First-principles data

compound; space group; case; method; remark; lowest ω_opt(Γ) (< 0 if imaginary) [cm-1]
NiCo5Fe2; I4/mmm; -; PET-OMat-S (machine-learned potential); -; 111.1
Sn7C2Si5; R3m; -; PET-OMAD-S (machine-learned potential); -; 21.11
Al2ZnTa; P4/mmm; -; SevenNet-l3i5 (machine-learned potential); -; 112.3
W2ZrNbC4; P2/m; -; PBEsol; -; -77.08
MgV2O4; R3m; -; PET-OMat-S (machine-learned potential); not the ground state; 158.4
InFe6Sb; P4/mmm; -; PET-OMat-S (machine-learned potential); -; 110.9
NiPdSi2; P4mm; -; MACE-MPA-0 (machine-learned potential); -; 123.8
ordered GaTeCl0.5Br0.5; Cm; -; rVV10; -; 31.41
ordered GeS0.25Se0.5Te0.25; P4mm; -; PET-MAD-S 1.6 (machine-learned potential); -; -127.8
ordered Hg0.5Zn0.5S0.5Se0.5; R3m; -3% (0001) biaxial strain; LDA; -; 28.83
Mo2HfS8; P-3m1; -; rVV10; -; -30.04
C18H12Br4; P-1; -; rVV10; -; 32.23
AuLiSr2O4; P4/mmm; -; SevenNet-l3i5 (machine-learned potential); -; 80.52
HgSnSTe; I-4m2; -; PET-OMat-S (machine-learned potential); -; -112.8
Ti3IrN; Pm-3m; -; PBEsol; -; 77.07
CuIrC4; Cmmm; -; SevenNet-l3i5 (machine-learned potential); -; -306.8